Calculated properties

At the r2SCAN+rVV10 level, scandium-doped wurtzite GaN, 41.7% of cation sites, column-ordered along the c direction (homogeneous ferroelectric switching via the layered hexagonal (h-BN-like) state, Ga28Sc20N48 supercell, zero external stress) shows a volume per cation site (at the transition state) of 23.77 Å³, a c/a ratio (at the transition state) of 1.297 and a calculated band gap (at the transition state) of 1.95 eV.
According to r2SCAN+rVV10, Hf0.5Zr0.5O2:(In,Ta) in the polar Pca2₁ phase, on 3.12% and 3.12% of cation sites respectively (unstressed, one Hf15Zr15InTaO64 SQS, uniform polarization inversion, polar → tetragonal → reversed polar) has a volume per cation site (at the transition state) of 33.58 Å³ and a calculated band gap (at the transition state) of 4.46 eV.
At the r2SCAN+rVV10 level, the wurtzite polymorph of AlN (ε = +3% (biaxial), (0001) film, collective wurtzite-to-wurtzite inversion via the layered-hexagonal geometry) shows a volume per cation site (at the transition state) of 18.80 Å³, a c/a ratio (at the transition state) of 1.329 and a calculated band gap (at the transition state) of 4.16 eV.
According to r2SCAN+rVV10, Pca2₁ ZrO2 with 6.25% Sc on cation sites and 3.12% F on anion sites (σ = 0, one Zr30Sc2O62F2 SQS supercell, coherent polarization reversal with polar/spacer layer exchange) (remark: the band's highest image may be no saddle; another path to the same state is lower) has a volume per cation site (at the transition state) of 36.55 Å³ and a calculated band gap (at the transition state) of 5.03 eV.